DFT results

Crystal & System & Functional & Remark & Activation energy of non-dissociative desorption at 250 °C (Arrhenius) [eV] & log10 k$_{des}$ (k$_{des}$ in s⁻¹) for desorption of the intact molecule at 150 °C & log10 k$_{des}$ (k$_{des}$ in s⁻¹) for desorption of the intact molecule at 250 °C & log10 k$_{des}$ (k$_{des}$ in s⁻¹) for desorption of the intact molecule at 350 °C \\
\hline
a-SiO$_2$ slab with 4.1 surface OH per nm² & tricarbonyl(trimethylenemethane)ruthenium adsorbed on a full inhibitor layer of acetic acid (bound by AcOH + OH* → C2H3O2* + H2O; 3.4 per nm²), less one molecule per cell,, surface cell area 1.45 nm² & transition-state theory on optB88-vdW//r²SCAN+rVV10 & not checked against measurements; one patch of a glass that a learned potential made; the slab has a lower form; with estimated vibrations & 0.68 & 9.5 & 11.0 & 12.1 \\